DFT results

zinc-blende silicon carbide, Ga incorporated on the Si sublattice (Ga$_{Si}$), q = -1, without phonon-carrier scattering; PBEsol (partly with r2SCAN force constants) + T-matrix and Boltzmann transport (remark: the same calculation in r2SCAN missed its lab check on dopants that give free carriers; the defect's scattering is probably a little low; may not be converged in the phonon mesh); lattice contribution to the thermal conductivity at 300 K with 1 × 10¹⁷ defects per cm³: 481 W m-1 K-1; lattice thermal conductivity at 300 K for a defect concentration of 1 × 10¹⁸ cm⁻³: 466 W m-1 K-1; k$_{L}$ (300 K, defect conc. 1e19 cm⁻³): 391 W m-1 K-1; κ$_{ph}$ (T = 300 K, N$_{def}$ = 1 × 10²⁰ cm⁻³): 234 W m-1 K-1; κ$_{L}$ at 300 K with 1 × 10²¹ defects/cm³: 104 W m-1 K-1